Calculated properties

Se at the Σ9 (221)[1-10] symmetric tilt grain boundary in fcc Cu, one solute atom per 0.77 nm² by r²SCAN (remark: not checked against measurements) => E(solute at its as-cleaved free-surface site) − E(solute on a substitutional site in bulk Cu) -2.50 eV